one Pb atom on a free-standing 1H-MoS2 sheet with an isolated Mo vacancy, as adsorbed; r2SCAN+rVV10; net Bader charge of Pb 1.02 e; Hirshfeld atomic spin moment, Pb 0.00 μ_B; total spin moment of the cell 0 μ_B; minimum Pb–S separation 2.59 Å
Pb adatom on a free-standing 1H-TaS2 monolayer containing a single top-layer S vacancy, adatom binding site reached from the lower side; rev-vdW-DF2; net Bader charge of Pb 0.93 e; Hirshfeld atomic spin moment, Pb 0.00 μ_B; total spin moment of the cell 0 μ_B; minimum Pb–S separation 2.69 Å; minimum Pb–Ta separation 3.27 Å
cubic Si [Fd-3m], cleavage fracture on a (111) plane decorated with Pb_Si substitutional defects, lead sheet concentration 1.95/nm², equivalent to 1 in every 4 primitive planar cells, neutral supercell, split at an interlayer distance of 2.36 Å and then relaxed, Pb on the exposed face; DFT-r2SCAN; Pb Bader charge 0.26 e; nearest Pb–Si separation 2.709 Å; vertical position of Pb with respect to the outermost host atom (positive outward) 1.24 Å
single Pb atom on freestanding monolayer h-BN with a divacancy, as adsorbed; r2SCAN+rVV10; net Bader charge of Pb 1.01 e; Hirshfeld atomic spin moment, Pb 0.00 μ_B; total spin moment of the cell 0 μ_B; minimum Pb–N separation 2.18 Å
single Pb adatom on a free-standing pristine 1H-NbS2 monolayer, as adsorbed; rev-vdW-DF2; net Bader charge of Pb 0.99 e; Hirshfeld atomic spin moment, Pb 0.00 μ_B; total spin moment of the cell 0 μ_B; minimum Pb–S separation 2.70 Å; minimum Pb–Nb separation 3.39 Å